DFT results

* rhombohedral Sc4Al3N7 (R-3m, rhombohedral), ordered, space group R-3m, 43% unlike pairs: MACE-MPA-0 (machine-learned potential) energy per atom referenced to the R-3m-ordered phase with 29% unlike pairs -15.46 meV atom⁻¹
* rhombohedral Pb7S4Se3 (R-3m, rhombohedral), ordered, space group R-3m, 14% unlike pairs: SCAN (remark: doubtful: it includes the strain energy of another functional's geometry) energy per atom referenced to the R-3m-ordered phase with 29% unlike pairs -0.210 meV atom⁻¹